Simulation summary

- Sn grain boundary diffusion along the Σ9 (221)[1-10] symmetric tilt boundary in fcc Rh: PBEsol (remark: the same calculation in r2SCAN missed its lab check) segregation energy from the Rh lattice interior, most stable bulk site as reference (negative = stable segregation) -0.29 eV
- Ge dangling bond with three Ge back-bonds in the near-interface region of Ge(001) covered by HfO2, 0.7 Å into the Ge from interface 2, the lower (001) face of Ge against HfO2, total charge 0, reaction: Ge-H + HF → Ge-F + H2: HISS + transition-state theory with a kT/h prefactor (remark: one path at one site in one model; an end point may not be fully relaxed; more than one step, with one saddle converged; HSE06 and r2SCAN have different tops; not checked against measurements) base-10 logarithm of the reverse rate constant (s⁻¹) including zero-point energy at 125 °C 3.5, base-10 logarithm of the reverse rate constant (s⁻¹) including zero-point energy at 400 °C 7.6